Simulation summary

With r²SCAN, we obtain for Cu2ZnSiSe2S2 [C2] a r2SCAN-BTE κl ∥ a at 300 K of 5.67 W/(m·K), a BTE-calculated b-direction phonon thermal conductivity κph at 300 K in r2SCAN of 5.68 W/(m·K), a c-axis lattice thermal conductivity at 300 K from the Boltzmann transport equation with r2SCAN of 5.82 W/(m·K), a phonon mean free path at 50% cumulative lattice thermal conductivity at 300 K (BTE, r2SCAN) of 174.7 nm, a r2SCAN-BTE orientationally averaged lattice thermal conductivity at 300 K in the isotopically pure limit of 5.76 W/(m·K) and a relative weight of four-phonon processes in the scattering of heat-conducting phonons at 300 K (r2SCAN Boltzmann transport) of 12.1 %.
Calculations on CaMg14VO16 [P4/mmm] with r2SCAN+U yield an average volume per atom of 9.7 Å³ per atom.
With HSE06+D3, we obtain for ordered Hg0.5Cd0.5Te [R3m] a net spin moment of 0.00 μB per atom.
Calculations on Ca3UO6 (tricalcium uranate) [R-3] with r²SCAN yield a r2SCAN phonon thermal conductivity κph in the direction of best heat conduction at 300 K of 6.32 W/(m·K).
With RPBE, we obtain for Ni3InGe2 [P6/mmm] (compare: mixture) a V_RPBE of 15.67 Å³ per atom and a RPBE enthalpy of formation ΔHf at 0 K of -0.252 eV atom⁻¹.
Calculations on MgZrN2 [I41/amd] with r2SCAN with independent particles and HSE06's gap, at long wavelengths yield an IPA birefringence Δn(0) in the static limit of 0.044 and a n(0) (IPA) of 2.70.
Calculations on LiCd2InSe4 [Pmn21] with r²SCAN yield a net spin moment of 0.00 μB per atom.
Calculations on Y6BeSe5 [C2/m] with r²SCAN yield an average volume per atom of 24.0 Å³ per atom.
With phonons at Γ and the response to a field (r2SCAN+rVV10), we obtain for Sn2Se3 (tin sesquiselenide) [Pnma] (temperature: 300, bands: hse06, carriers: electrons, doping: 19) a static permittivity entered in the AMSET transport calculation of 21.9 and an effective polar phonon frequency in energy units of 18 meV.
Calculations on Fe7Ti3O15 [Cc] with r2SCAN+U yield a mass density of 4.95 g/cc and an energy above the lowest-energy combination of other phases of 30 meV/atom.
Calculations on V2Si4O11 [P-1] with Boltzmann equation in r2SCAN+U yield a wave-like tunneling fraction of the lattice thermal conductivity at 300 K from the Boltzmann transport equation with r2SCAN+U of 19.00 % and a mean fractional linewidth ⟨Γ/ω⟩ at T = 300 K from the r2SCAN+U phonon Boltzmann equation of 2.60 %.
Calculations on rhombohedral bismuth telluride with HSE06 (remark: without spin-orbit coupling) yield a computed band gap Eg of 1.06 eV. Experiment gives it a band gap of 0.15 eV (300 K).
With r²SCAN, we obtain for Cs2SiSe4 [C2/m] a rigidity modulus of 7 GPa and a tensile modulus of 18 GPa.
Calculations on the (110) surface of alpha-La2WO6 with r²SCAN yield a surface formation energy of 0.84 J/m^2.
Calculations on SrP3 [C2/m] with HSE06 yield a computed minimum direct band gap of 0.96 eV.
With Boltzmann equation in the hybrid HSE06, with Zr's mass set to 178.5, we obtain for Zr3Al3N [Fd-3m] (temperature: 300, mass of: Zr, mass: 178.5) an average fractional linewidth Γ/ω at T = 300 K from the HSE06 phonon BTE with a fictitious mass for one atomic species of 0.62 %, a wave-like tunneling fraction of κL at 300 K from the HSE06 Boltzmann transport equation with one element's atomic mass altered of 3.07 %, a Γ_4ph/Γ_total of heat-carrying modes (300 K, BTE, HSE06, modified mass for one element) of 2.5 % and a phonon mean free path at 50% cumulative lattice thermal conductivity at 300 K (BTE, HSE06, one element's mass changed) of 66.5 nm.
Calculations on the (101) surface of Sm2AlS [Cmcm] with r²SCAN yield a surface formation energy of 0.87 J/m^2.
With r2SCAN+rVV10, we obtain for BaCu4S4 [P-3m1] an average volume per atom of 17.9 Å³ per atom.
Calculations on the (100) surface of Sr5In2Bi6 [Pbam] with r2SCAN+rVV10 yield a surface formation energy of 0.64 J/m^2.
With phonons at Γ and the response to a field (r2SCAN), we obtain for CdBeTe2 [I-42d] a static permittivity entered in the AMSET transport calculation of 10.1 and an effective polar phonon frequency in energy units of 23 meV.
Calculations on LiLa2RuO6 [P21/c] with r²SCAN yield a heat of formation of -2.73 eV atom⁻¹.
Calculations on Sc6OsTe2 [P-62m] with r²SCAN yield a heat of formation of -0.78 eV atom⁻¹.
Calculations on half-Heusler MgPtSb (wavelength: 633, thickness: 10) with PBEsol, from the optical spectrum yield a ħω_p (Drude) of 6.13 eV.
Calculations on 1T-LiTiS2 [P-3m1] (start: PBEsol) with G₀W₀@PBEsol yield a Z(EF) from PBEsol-based G0W0 of 0.588, a G0W0 band narrowing at the Fermi level (PBEsol starting point) of 3 % and a width of the occupied bands in PBEsol-based single-shot GW of 6.90 eV.